DFT results

Within r2SCAN+U+rVV10, Mn2RuBr7 in C2/m, No. 12 is found to have a largest atom-resolved magnetic moment of 4.55 μ_B, a magnetization of 0.00 T and an energy gain of the FM state over the most stable alternative spin configuration of -12 meV per magnetic atom.

Within r2SCAN, PbCu5O6 in Imma, No. 74 is found to have a largest atom-resolved magnetic moment of 0.57 μ_B, a magnetization of 0.00 T and an energy gain of the FM state over the most stable alternative spin configuration of -55 meV per magnetic atom.

Within r2SCAN+U, double perovskite CaMnTi2O6 in P4_2mc, No. 105 is found to have a largest atom-resolved magnetic moment of 4.21 μ_B, a magnetization of 0.00 T and an energy gain of the FM state over the most stable alternative spin configuration of -5 meV per magnetic atom.

Within HSE06, vanadium(IV) oxide in Pca2_1, No. 29 is found to have a largest atom-resolved magnetic moment of 0.79 μ_B, a magnetization of 0.40 T and an energy gain of the FM state over the most stable alternative spin configuration of 10 meV per magnetic atom.